Calculated properties

gaseous GeH(OMe)3, name: trimethoxygermane
functional: binary-encounter-Bethe (BEB) theory on Hartree-Fock orbitals with an ωB97M-V threshold
remark: not checked against measurements
peak total electron-impact ionization cross section: 15.5 Å²
electron energy at the peak of the ionization cross section: 85 eV

gaseous Sb(SH), name: (sulfanyl)antimony
functional: binary-encounter-Bethe (BEB) theory on Hartree-Fock orbitals with an ωB97M-V threshold
remark: not checked against measurements
peak total electron-impact ionization cross section: 9.18 Å²
electron energy at the peak of the ionization cross section: 53 eV

gaseous GeMe2(SiH3), name: dimethyl(silyl)germanium
functional: binary-encounter-Bethe (BEB) theory on Hartree-Fock orbitals with an ωB97M-V threshold
remark: not checked against measurements
peak total electron-impact ionization cross section: 14.2 Å²
electron energy at the peak of the ionization cross section: 62 eV

gaseous As(OEt)2, name: diethoxoarsenic
functional: binary-encounter-Bethe (BEB) theory on Hartree-Fock orbitals with an ωB97M-V threshold
remark: not checked against measurements
peak total electron-impact ionization cross section: 16.8 Å²
electron energy at the peak of the ionization cross section: 79 eV

gaseous Cu(nacnac)(PH3), name: (N,N'-dimethyl-2,4-pentanediiminato)(phosphine)copper
functional: binary-encounter-Bethe (BEB) theory on Hartree-Fock orbitals with an ωB97M-V threshold
remark: not checked against measurements; Hartree-Fock's electronic state may differ from DFT's
peak total electron-impact ionization cross section: 27.8 Å²
electron energy at the peak of the ionization cross section: 82 eV

gaseous SiCl(OMe), name: chloro(methoxo)silicon
functional: binary-encounter-Bethe (BEB) theory on Hartree-Fock orbitals with an ωB97M-V threshold
remark: not checked against measurements
peak total electron-impact ionization cross section: 10.2 Å²
electron energy at the peak of the ionization cross section: 73 eV

gaseous PFBr2, name: dibromofluorophosphine
functional: binary-encounter-Bethe (BEB) theory on Hartree-Fock orbitals with an ωB97M-V threshold
remark: not checked against measurements
peak total electron-impact ionization cross section: 11.2 Å²
electron energy at the peak of the ionization cross section: 70 eV

gaseous CoCp(OH2), name: aqua(cyclopentadienyl)cobalt
functional: binary-encounter-Bethe (BEB) theory on Hartree-Fock orbitals with an ωB97M-V threshold
remark: not checked against measurements; Hartree-Fock's electronic state may differ from DFT's
peak total electron-impact ionization cross section: 17.4 Å²
electron energy at the peak of the ionization cross section: 82 eV

gaseous Si(OMe)2(OiPr), name: isopropoxodimethoxosilicon
functional: binary-encounter-Bethe (BEB) theory on Hartree-Fock orbitals with an ωB97M-V threshold
remark: not checked against measurements
peak total electron-impact ionization cross section: 20.2 Å²
electron energy at the peak of the ionization cross section: 82 eV

gaseous GaH2(OH2), name: aquadihydridogallium
functional: binary-encounter-Bethe (BEB) theory on Hartree-Fock orbitals with an ωB97M-V threshold
remark: not checked against measurements
peak total electron-impact ionization cross section: 6.60 Å²
electron energy at the peak of the ionization cross section: 70 eV

gaseous ZrCl3(NMe2), name: trichloro(dimethylamido)zirconium
functional: binary-encounter-Bethe (BEB) theory on Hartree-Fock orbitals with an ωB97M-V threshold
remark: not checked against measurements; Hartree-Fock's electronic state may differ from DFT's
peak total electron-impact ionization cross section: 19.9 Å²
electron energy at the peak of the ionization cross section: 74 eV

gaseous SnMe3(NCO), name: (isocyanato)trimethyltin
functional: binary-encounter-Bethe (BEB) theory on Hartree-Fock orbitals with an ωB97M-V threshold
remark: not checked against measurements
peak total electron-impact ionization cross section: 16.1 Å²
electron energy at the peak of the ionization cross section: 77 eV

gaseous GeH2(AsH3), name: (arsine)dihydridogermanium
functional: binary-encounter-Bethe (BEB) theory on Hartree-Fock orbitals with an ωB97M-V threshold
remark: not checked against measurements
peak total electron-impact ionization cross section: 10.2 Å²
electron energy at the peak of the ionization cross section: 54 eV

gaseous Ir(PF3)2, name: bis(trifluorophosphine)iridium
functional: binary-encounter-Bethe (BEB) theory on Hartree-Fock orbitals with an ωB97M-V threshold
remark: not checked against measurements; Hartree-Fock's electronic state may differ from DFT's
peak total electron-impact ionization cross section: 15.8 Å²
electron energy at the peak of the ionization cross section: 100 eV

gaseous BFBr2, name: dibromofluoroborane
functional: binary-encounter-Bethe (BEB) theory on Hartree-Fock orbitals with an ωB97M-V threshold
remark: not checked against measurements
peak total electron-impact ionization cross section: 9.65 Å²
electron energy at the peak of the ionization cross section: 72 eV

gaseous SnH2Br, name: bromodihydridotin
functional: binary-encounter-Bethe (BEB) theory on Hartree-Fock orbitals with an ωB97M-V threshold
remark: not checked against measurements
peak total electron-impact ionization cross section: 9.13 Å²
electron energy at the peak of the ionization cross section: 56 eV